When Sr2Au6Pb (Fm-3m) is calculated with r2SCAN, the D(E) averaged from about 0.2 eV below to about 0.2 eV above E$_{F}$ is 0.301 states/eV per atom.

When tetragonal Ni$_{4}$Pt$_{4}$Mo (I4/mmm) is calculated with r2SCAN, the D(E) averaged from about 0.2 eV below to about 0.2 eV above E$_{F}$ is 1.185 states/eV per atom.

When tetragonal Ir$_{2}$NpSi$_{2}$ (P4/nmm) (+2.25% [001] uniaxial strain, lateral dimensions fixed) is calculated with HSE06 (remark: not the ground state), the D(E) averaged from about 0.2 eV below to about 0.2 eV above E$_{F}$ is 0.516 states/eV per atom, the spin polarisation in the vicinity of the Fermi level is 15.96 %, the maximum site-projected spin moment is 3.656 Bohr magnetons, the energy difference ΔE with respect to the unstrained lattice is 7.677 meV atom⁻¹ and the uniaxial tensile stress (negative in compression) is 6.364 GPa.

We ran MS-PBEl on monoclinic TaTiSe$_{4}$ (C2/m) and found that its D(E) averaged from about 0.2 eV below to about 0.2 eV above E$_{F}$ is 0.409 states/eV per atom.

When rhombohedral In$_{2}$Se$_{3}$ (R$\bar{3}$m) (at 2 GPa) is calculated with SG4 (remark: doubtful), the D(E) averaged from about 0.2 eV below to about 0.2 eV above E$_{F}$ is 0.773 states/eV per atom.

When tetragonal FeHfBC (P4/nmm) (ε$_{biax}$ = +1.5% in the (001) plane) is calculated with OFR2 (remark: not the ground state), the D(E) averaged from about 0.2 eV below to about 0.2 eV above E$_{F}$ is 0.288 states/eV per atom, the spin polarisation in the vicinity of the Fermi level is -40.55 % and the maximum site-projected spin moment is 1.446 Bohr magnetons.

We ran r2SCAN on Hf2MoCoIr2Si3 (Amm2) and found that its D(E) averaged from about 0.2 eV below to about 0.2 eV above E$_{F}$ is 0.301 states/eV per atom, its spin polarisation in the vicinity of the Fermi level is -32.27 % and its maximum site-projected spin moment is 1.076 Bohr magnetons.

We ran PBEsol on hexagonal CoY (P6$_{3}$/mmc) (in the unit cell of YRu) and found that its D(E) averaged from about 0.2 eV below to about 0.2 eV above E$_{F}$ is 0.618 states/eV per atom, its ⟨v$_{F}$⟩ is 4.421 10⁵ m/s, its spin polarisation in the vicinity of the Fermi level is -4.81 % and its maximum site-projected spin moment is 0.868 Bohr magnetons.

When orthorhombic NiCoRhV (Pmmm) (in the unit cell of VRhCoPt) is calculated with LDA, the D(E) averaged from about 0.2 eV below to about 0.2 eV above E$_{F}$ is 0.780 states/eV per atom, the ⟨v$_{F}$⟩ is 2.393 10⁵ m/s, the spin polarisation in the vicinity of the Fermi level is -48.76 % and the maximum site-projected spin moment is 0.832 Bohr magnetons.

When rhombohedral CrW$_{3}$ZrN$_{5}$ (R3m) (in the unit cell of ZrNb$_{3}$CrN$_{5}$) is calculated with r2SCAN (remark: doubtful), the D(E) averaged from about 0.2 eV below to about 0.2 eV above E$_{F}$ is 0.327 states/eV per atom.

When monoclinic WZrS$_{3}$Se (Pm) (uniaxial strain ∥ [001]: +1.5%) is calculated with HSE06, the D(E) averaged from about 0.2 eV below to about 0.2 eV above E$_{F}$ is 0.275 states/eV per atom.

When trigonal Ti$_{2}$ScN$_{3}$ (P$\bar{3}$m1) is calculated with AM05, the D(E) averaged from about 0.2 eV below to about 0.2 eV above E$_{F}$ is 0.328 states/eV per atom.

When trigonal MoTiSe$_{2}$Te$_{2}$ (P3m1) (ε$_{biax}$ = +0.8% in the (0001) plane) is calculated with rev-vdW-DF2 (remark: doubtful: the average over energy may be far from the value at the Fermi level itself, and can even change the other way), the D(E) averaged from about 0.2 eV below to about 0.2 eV above E$_{F}$ is 0.361 states/eV per atom.

We ran PBEsol+SOC on tetragonal Co$_{4}$WTa$_{5}$ (P4/mmm) (remark: doubtful) and found that its D(E) averaged from about 0.2 eV below to about 0.2 eV above E$_{F}$ is 1.097 states/eV per atom.

We ran HSE03 on cubic Ni$_{4}$ZrSb (F$\bar{4}$3m) (ε$_{biax}$ = +2.4% in the (001) plane) and found that its D(E) averaged from about 0.2 eV below to about 0.2 eV above E$_{F}$ is 0.159 states/eV per atom, its spin polarisation in the vicinity of the Fermi level is -4.42 % and its maximum site-projected spin moment is 0.470 Bohr magnetons.

We ran r2SCAN+rVV10 on rhombohedral Nb$_{2}$SnSrO$_{6}$ (R3m) (at 4 GPa) and found that its D(E) averaged from about 0.2 eV below to about 0.2 eV above E$_{F}$ is 0.145 states/eV per atom.